Calculations on the (11$\bar{2}$0) La$_{3}$P$_{2}$S surface (P$\bar{3}$m1) (6.3 Å film) with WC (remark: doubtful: it includes the strain energy of another functional's geometry) yield a γ$_{surf}$ of 1.39 J m-2.

Calculations on the (010) surface of La3Pt4Ge2 (C2/m) (8.6 Å film) with vdW-DF2 (remark: doubtful: it includes the strain energy of another functional's geometry) yield a γ$_{surf}$ of 0.88 J m-2.

Calculations on the (010) HfW$_{3}$C$_{4}$ surface (C2/m) (6.2 Å film) with DFT-r2SCAN yield a γ$_{surf}$ of 2.86 J m-2.

With HSE12, we obtain for the (100) Mg$_{3}$Pb$_{4}$Se$_{7}$ surface (C2/m) (8.3 Å film) (remark: doubtful: it includes the strain energy of another functional's geometry) a γ$_{surf}$ of 0.30 J m-2.

With rigid-ion Morse (force field), we obtain for the (11$\bar{2}$0) ilmenite-type calcium stannate surface (8.3 Å film) a γ$_{surf}$ of 1.68 J m-2.

Calculations on the (11$\bar{2}$0) SrPtAs surface (P$\bar{6}$m2) (6.4 Å film) with DFT-r2SCAN yield a γ$_{surf}$ of 1.03 J m-2.

Calculations on the (010) strontium zinc oxide surface (Pnma) (5.0 Å film) with DFT-PBEsol yield a γ$_{surf}$ of 1.49 J m-2.

Calculations on the (110) La$_{3}$AuGa$_{2}$ surface (P4/mmm) (7.9 Å film) with WC (remark: doubtful: it includes the strain energy of another functional's geometry) yield a γ$_{surf}$ of 1.02 J m-2.

Calculations on the (110) W$_{5}$Ag$_{2}$ surface (C2/m) (8.7 Å film) with EAM (force field) yield a γ$_{surf}$ of 2.33 J m-2.

With DFT-PBEsol, we obtain for the (10$\bar{1}$0) MgScPt surface (P$\bar{6}$2m) (6.1 Å film) a γ$_{surf}$ of 1.38 J m-2.

Calculations on the (101) Ru$_{2}$PtAl$_{3}$ surface (P4/mmm) (11.4 Å film) with DFT-PBEsol yield a γ$_{surf}$ of 2.67 J m-2.

With DFT-PBEsol, we obtain for the (10$\bar{1}$0) Ti$_{3}$W$_{3}$Al$_{2}$ surface (R32) (8.2 Å film) a γ$_{surf}$ of 2.44 J m-2.

With DFT-PBEsol, we obtain for the (100) MgHg$_{2}$Se$_{3}$ surface (Imm2) (8.6 Å film) a γ$_{surf}$ of 0.28 J m-2.

Calculations on the (110) Sr$_{2}$OTe surface (Cmcm) (8.1 Å film) with DFT-r2SCAN yield a γ$_{surf}$ of 0.62 J m-2.

With HISS+SOC, we obtain for the (010) PbSn$_{2}$Te$_{3}$ surface (Immm) (9.5 Å film) (remark: doubtful: it includes the strain energy of another functional's geometry) a γ$_{surf}$ of 0.23 J m-2.

Calculations on the (11-20) surface of Cd3Zn2Se2Te3 (R3m) (8.7 Å film) with DFT-HSE06 yield a γ$_{surf}$ of 0.25 J m-2.